First-principles data

crystal & system & functional & remark & result \\
\hline
chlorine-assisted activation H2* + Cl* → HCl* + H* on Ru(0001) precovered with 6.9 Cl per nm² & lateral cell area: 1.02 nm² & optB88-vdW//rev-vdW-DF2 & the same calculation in rev-vdW-DF2 missed its lab check on clean surfaces' barriers; an adsorbed state may be short-lived & reverse activation barrier from the separately adsorbed products 0.82 eV \\
SiH4* dissociation to SiH3* + H* on Cl/Mo(110) with 5.3 Cl atoms/nm² & lateral cell area: 1.12 nm² & optB88-vdW//rev-vdW-DF2 & the same calculation in rev-vdW-DF2 missed its lab check on clean surfaces' barriers; the layer rearranges into a higher form than its reference, and a lower one may exist & reverse activation barrier from the separately adsorbed products 0.52 eV; energy of the transition state relative to the gas-phase reactant -1.38 eV \\